First-principles data

the first transition state in the aqueous cleavage of the Si-F bond of Si(OH)3-F by acid hydrolysis with H3O⁺, no further explicit waters, etchant at 1 mol/L, associative path; at this point: Si-O forms and H transfer | ωB97M-V/SMD//B3LYP-D4 | Si-F WBO (bond to leaving group) 0.62 | IAO partial charge of the central Si 2.03 e | IAO atomic charge on the departing F atom -0.59 e | forming-bond Si–O Wiberg index 0.15